Computed values

## ZnTi2O [P63/mmc, No. 194]
PBE results
magnetic moment: 0.0 μB/atom

## BaB2O3F2 [P21]
PBE results
magnetic moment: 0.0 μB/atom

## Ni2Th [Cmmm, No. 65]
PBE results
magnetic moment: 0.0 μB/atom

## In2AuAgSe4 [Pc, No. 7]
r²SCAN+rVV10 results
magnetic moment: 0.0 μB/atom